Within DFT (r2SCAN), the 193Ir Mössbauer effect in Ga₈IrY₂ [P4/mmm] is found to have an isomeric shift of iridium referred to Ir metal of 0.02 mm/s.
Rb2NaCoF6 [Immm] was studied in r²SCAN+U, where its pressure coefficient of the band gap dE_g/dP equals -0.6 meV/GPa, its theoretical volumetric deformation potential of the energy gap equals 0.03 eV, its theoretical change in the smallest direct energy gap per unit volumetric strain equals 0.01 eV, its logarithmic volume derivative of the magnetic moment equals 0.01 and its bulk modulus (K) equals 48.5 GPa.
Within DFT (r2SCAN), CrFeNb₂ [Fm3̄m] is found to have an interband ε2 at 3 eV of 23 and an interband ε2 at 5 eV of 16.
C₆H₄Cl₂N₂O₂ [P2₁/c] was studied in r²SCAN+rVV10, where its hole effective mass mh* at 7° from [100] equals 7.6 m_e and its hole effective mass along the b axis equals 8.4 m_e.